Calculated properties

Q: What does DFT (r2SCAN) give for orthorhombic lead sulphite [Pnma, no. 62]?
A: The net magnetic moment is 0.00 μB/atom.

Q: What does r²SCAN+U+rVV10 give for rhombohedral FeInO$_4$Zn [R3m, no. 160]?
A: The net magnetic moment is 0.00 μB/atom.

Task: estimate the DFT (r2SCAN) result for smithsonite (zinc(II) carbonate).
Answer: net magnetic moment 0.00 μB/atom

Task: estimate the hybrid DFT (HSE06) result for Cd4Te3Se [I-42m].
Answer: net magnetic moment 0.00 μB/atom